First-principles data

| Compound | Symmetry | Method | Formation enthalpy [eV atom⁻¹] | measured |
|---|---|---|---|---|
| orthorhombic RbAuCO₃ | Fmmm | HSE06+D3 | -1.22 | - |
| HgBr2 | C2/m | r2SCAN+rVV10 | -0.54 | HgBr2 (Cmc21): formation enthalpy = -40.8 kcal/mol (single crystal, 298 K) |